## HfF4(100) with a single extra HfF4 formula unit, reaction Hf* + 4 F* → HfF4(g) at the added Hf atom (originally bonded to 6 F), 1.52 nm² surface cell
HSE06-D3(BJ)//r2SCAN+rVV10 results
remark: not checked against measurements
desorption energy (E_des) of the etch product: 1.69 eV

## chlorinated monoclinic HfO2(-111), with 9.2 Cl per nm², reaction Hf(acac)4* → Hf vacancy + Hf(acac)4(g) at a top Hf atom (originally bonded to 4 O and 3 Cl), 1.31 nm² cell
r2SCAN+rVV10 results
remark: not checked against measurements; a state may be metastable; crowded by its periodic images; includes the strain of a crowded layer; may include a rearrangement of the surface
desorption energy (E_des) of the etch product: 1.88 eV

## fluorinated ZnO(10-10) in the wurtzite structure, 11.9×10¹⁴ F/cm², reaction Zn(NH2)* + F* → Zn vacancy + ZnF(NH2)(g) at a top Zn atom (originally bonded to 4 F and 1 O), 1.34 nm² surface cell
ωB97M-V//r2SCAN+rVV10 results
remark: not checked against measurements; the surface is metastable, as it has a lower form
desorption energy (E_des) of the etch product: 3.15 eV

## bare amorphous Al2O3 surface, reaction Al(hfac)3* + 3 H* (on O) → Al vacancy holding 3 H + Al(hfac)3(g) at a top Al atom (originally bonded to 3 O), 1.11 nm² surface cell
RPBE//r2SCAN+rVV10 results
remark: not checked against measurements; a state may be metastable; crowded by its periodic images; one patch of a glass that a learned potential made
desorption energy (E_des) of the etch product: -0.78 eV

## β-ZrF4 (100) facet, reaction Zr(acac)3* + F* → Zr vacancy + ZrF(acac)3(g) at a top Zr atom (originally bonded to 6 F), 1.54 nm² surface cell
r2SCAN+rVV10 results
remark: not checked against measurements; a state may be metastable; crowded by its periodic images
desorption energy (E_des) of the etch product: 4.46 eV

## β-ZrF4 (-111) facet, reaction Zr(CO)2* + 4 F* → Zr vacancy + ZrF4(CO)2(g) at a top Zr atom (originally bonded to 6 F), 1.80 nm² surface cell
ωB97M-V//r2SCAN+rVV10 results
remark: not checked against measurements; a state may be metastable
desorption energy (E_des) of the etch product: 2.37 eV

## NiCl2(10-14) slab, reaction Ni(OiPr)* + Cl* → Ni vacancy + NiCl(OiPr)(g) at a top Ni atom (originally bonded to 5 Cl), 1.44 nm² surface cell
ωB97M-V//r2SCAN+rVV10 results
remark: not checked against measurements
desorption energy (E_des) of the etch product: 3.73 eV

## α-AlF3(01-12) plus one AlF3 unit, reaction AlH3* → AlH3(g) at the added Al atom (originally bonded to 5 F), 1.92 nm² surface cell
r2SCAN+rVV10 results
remark: not checked against measurements
desorption energy (E_des) of the etch product: 2.40 eV

## MgCl2(10-14) slab, reaction Mg(N2H4)* + 2 Cl* → Mg vacancy + MgCl2(N2H4)(g) at a top Mg atom (originally bonded to 5 Cl), 1.56 nm² surface cell
HSE06-D3(BJ)//r2SCAN+rVV10 results
remark: not checked against measurements
desorption energy (E_des) of the etch product: 3.27 eV

## InF3(01-12) slab, reaction In(Me2amd)* + 2 F* → In vacancy + InF2(Me2amd)(g) (Me2amd = N,N'-dimethylacetamidinate) at a top In atom (originally bonded to 6 F), 1.17 nm² surface cell
RPBE//r2SCAN+rVV10 results
remark: not checked against measurements
desorption energy (E_des) of the etch product: 2.71 eV

## fluorinated bixbyite In2O3(111), F areal density 3.4 × 10¹⁴ cm⁻², reaction In(NMe2)3* → In vacancy + In(NMe2)3(g) at a top In atom (originally bonded to 3 O and 3 F), 1.78 nm² surface cell
HSE06-D3(BJ)//r2SCAN+rVV10 results
remark: not checked against measurements; a state may be metastable
desorption energy (E_des) of the etch product: 4.78 eV

## CuCl2(001) slab, reaction Cu(py)* + 2 Cl* → Cu vacancy + CuCl2(py)(g) (py = pyridine) at a top Cu atom (originally bonded to 4 Cl), 1.67 nm² surface cell
rev-vdW-DF2//r2SCAN+rVV10 results
remark: not checked against measurements; a lower magnetic state may exist; a state may be metastable; its electronic state is in doubt
desorption energy (E_des) of the etch product: 1.91 eV